[rev-vdW-DF2//r2SCAN+rVV10] hydroxylated monoclinic HfO2(001), with 7.6 bridging OH per nm², reaction O-H* + WF6 → O-WF5* + HF (first ligand exchange), 1.06 nm² cell (remark: r2SCAN+rVV10 missed its lab check on barriers; a barrierless path may exist; other bonds change too; the saddle may be that of another motion): activation barrier (from an intermediate) = 0.94 eV, transition-state energy (relative to the separated reactants) = -0.29 eV, reverse barrier (from an intermediate) = 0.96 eV
[r2SCAN-D4//ωB97X-D3(BJ)] the gas-phase dissociative electron attachment e⁻ + Ti(NH2)2(NMe2) → Ti(NH2)(NMe2)⁻ + NH2 (remark: not checked against measurements): thermochemical threshold energy at 0 K = 3.77 eV